Calculated properties

When NaZnCdGaO4 (I-4) is calculated with RPA@r2SCAN (remark: doubtful: the k-mesh, or the interpolation on it, may be too coarse), the ΔH_mix relative to NaCd₂GaO₄ (I4̄2m) and NaZn₂GaO₄ (I4̄2m) is -25.26 meV per atom.